Computed values

compound	space group	system	functional	remark	result
B1 NbC	-	(001)-plane biaxial strain: -0.8%	PBE	-	frequency of the lowest Γ-point optical mode (negative values denote imaginary frequencies) 505.9 cm^-1
hexagonal Na2MgSn	P63/mmc, no. 194	(0001)-plane biaxial strain: +3%	PBEsol	-	energy difference ΔE with respect to the unstrained lattice 10.71 meV atom⁻¹; direction-averaged in-plane stress σ_ip (positive for tension) 2.084 GPa
Ba2VO3F	P4/nmm	-	PBE+U	-	highest spin magnetic moment among all atomic sites 1.870 μ_B
monoclinic In3Cu5O4	Pm, no. 6	P = 2 GPa	PBEsol	-	calculated VBM–CBM gap 0.00 eV
SnHgSTe	Pmn21	-	rev-vdW-DF2	-	density 6.472 g/cm³; mean distance to the closest neighbouring atom 2.737 Å; lattice parameter a 4.259 Å; lattice parameter b 11.82 Å; unit-cell parameter c 4.882 Å; mean Hg-site bond distance (CN = 3) 2.541 Å
monoclinic SnGeTe2	C2/m, no. 12	-	HSE06@PBE	doubtful: the step to a band edge, which was taken from another method's bands, may not hold here	calculated E_g^dir 0.490 eV
ZrTiSn2S8	-	2D sheet, in-plane ε_xx = ε_yy = +1.5%	PBE	-	electron effective mass m* 1.05 m_e
trigonal MgCdSe2	P3m1, no. 156	in the unit cell of MgCdS2	r2SCAN0	-	calculated E_g^dir 3.826 eV